alpha-cristobalite SiO2 (101) surface carrying 4.9 × 10¹⁴ single silanols/cm², band of the O-H stretch of hydrogen-bonded OH bonded to Hf (one mode per cell) at the reacting site before the step O-Hf(C5H5)(NMe2)(OH)* + H2O → O-Hf(C5H5)(OH)2* + HNMe2 (earlier: HfCp(NMe2)3 binds at O-H and loses NMe2 as HNMe2, then H2O replaces the grafted group's NMe2 with OH, releasing HNMe2), A_cell = 1.6 nm² by r2SCAN+rVV10 -> average length of the stretching bonds 0.968 Å, interatomic force constant along the bond axis, from the Cartesian Hessian 46.3 eV/Å², H···O hydrogen bond distance 2.02 Å
aqueous oxidation of the Ge-H bond of Ge(GeH3)3-H (a cluster model of germanium) by peracetic acid with HF, 3 additional explicit water molecules, 1 M preassociated etchant, single-step oxidation by ωB97M-V/C-PCM//B3LYP-D4 (remark: this method missed its lab check) -> ΔG of the reactant complex vs. separated reactants (25 °C) 39.7 kJ/mol, ΔG of the product complex vs. separated reactants (25 °C) -327.9 kJ/mol